Computed values

With PET-MAD-S 1.6 (machine-learned potential), we obtain for Ag4Cl5Na (space group C2/m) a formation energy of -0.94 eV/atom.
Calculations on FNZr (space group F-43m) (-0.5% [001] uniaxial strain) with DFT-PBEsol yield an energy relative to the unstrained cell of 0.431 meV/atom and a uniaxial stress, positive in tension of -2.008 GPa.
Calculations on ordered Zr0.5Ti0.5O2 (space group Pmma) with DFT (r2SCAN) yield a lowest optical phonon at the zone centre (negative if imaginary) of -167.3 cm⁻¹, a mean electronic relative permittivity of 5.002 and a long-wavelength refractive index (mean over directions) of 2.236. Experiment gives Zr0.5Ti0.5O2 (Pbcn) a refractive index of 2.2 (film, at 500 nm).
With AM05, we obtain for HgPbO3 (space group R32) (+2% biaxial strain in the (0001) plane) (remark: doubtful) a density of states within about 0.2 eV of the Fermi level of 0.129 states/eV per atom.
Calculations on C6Hf2NbTa3 (space group Pm) (-3% equibiaxial strain in (001)) with DFT-PBEsol yield a volume of 10.9 Å³/atom.
With DFT (LDA), we obtain for S3Si2Te3Zn2 (space group C2/m) (remark: doubtful) a density of states within about 0.2 eV of the Fermi level of 0.278 states/eV per atom.
With PET-OMat-S (machine-learned potential), we obtain for NV (space group P6_3/mmc) (+1% equibiaxial strain in (0001)) (remark: without LO-TO splitting) a highest zone-center phonon frequency of 669 cm-1.
With MACE-MPA-0 (machine-learned potential), we obtain for Co8MoNb2Ta (space group R3m) a volume of 12.6 Å³/atom.